When Al2CS (I-42d) is calculated with HSE06 hybrid DFT, the theoretical band gap is 2.52 eV. When trigonal Ta₂TiSiC₄ (P3m1) is calculated with HSE06 hybrid DFT, the theoretical band gap is 0.00 eV. When tetragonal NaLiAg₂HfS₄ (P-42m) ((001) plane strained biaxially by -2%) is calculated with GW (G0W0@r2SCAN), the theoretical band gap is 3.00 eV. We ran HISS on monoclinic RbSnInBr₄Cl₂ (C2) and found that its theoretical band gap is 3.62 eV. We ran SOGGA on orthorhombic Cs₂TaNbO₆ (Amm2) and found that its theoretical band gap is 3.12 eV. We ran HSE06 hybrid DFT on delta-AuSn (P6₃/mmc) (uniaxial strain ∥ [1-100]: +3%) and found that its theoretical band gap is 0.00 eV. In the lab, unstrained AuSn (B8_1, P63/mmc) shows a band gap of 0 eV (a metal, no gap). When ZnIn2TiO6 (R3) (-4.5% uniaxial strain along [0001]) is calculated with HSE06 hybrid DFT, the theoretical band gap is 3.94 eV. We ran HSE06 hybrid DFT on rhombohedral Mg₂Hg₂S₃Se (R3m) and found that its theoretical band gap is 1.13 eV. When cubic CuGaSn (F-43m) is calculated with N12, the theoretical band gap is 0.00 eV. When tetragonal PbSiO₄ (P-42₁m) (using the SnSiO₄ cell parameters) is calculated with HSE06 hybrid DFT, the theoretical band gap is 2.60 eV. We ran r2SCAN+rVV10 on monoclinic Sc₂YN₃ (P2₁/m) and found that its theoretical band gap is 0.40 eV. We ran HSE06 hybrid DFT on GeHf2SiSb2 (P-4m2) and found that its theoretical band gap is 0.00 eV. When tetragonal BaPdGe₃ (I4mm) is calculated with DFT-LDA, the theoretical band gap is 0.00 eV. When tetragonal Au₂AgIn₂Sn (P-4m2) ((001) in-plane biaxial strain of -2.25%, no out-of-plane cell relaxation) is calculated with HSE12s, the theoretical band gap is 0.00 eV. When Sn4SSe2Te (C2/m) is calculated with DFT (PBEsol), the theoretical band gap is 0.00 eV. We ran HSE06 hybrid DFT on 3R-molybdenum(IV) telluride ((0001) plane strained biaxially by +3%) and found that its theoretical band gap is 0.76 eV. When unstrained MoTe2 (2H) is measured, the band gap is 1.0 eV (bulk, approximate value). When cubic HfTaNbIr (F-43m) is calculated with PBEsol+DMFT, the theoretical band gap is 0.00 eV. We ran HSE06 hybrid DFT on trigonal In₆P₃BiSb₂ (P3m1) and found that its theoretical band gap is 0.00 eV. When orthorhombic ZnAg₃ (Pmmm) is calculated with HISS, the theoretical band gap is 0.00 eV. When rhombohedral La₂RuTe (R-3m) is calculated with PBEsol+SOC, the theoretical band gap is 0.00 eV. We ran DFT (PBEsol) on ScTa2Ga4 (I4/mmm) and found that its theoretical band gap is 0.00 eV. When Sc3AsS2 (Immm) is calculated with r2SCAN meta-GGA, the theoretical band gap is 0.00 eV. We ran LAK on orthorhombic caesium lead triiodide (Cmcm) and found that its theoretical band gap is 2.88 eV. When tetragonal AuHg₂GaS₄ (I-42m) is calculated with DFT (PBEsol), the theoretical band gap is 0.00 eV.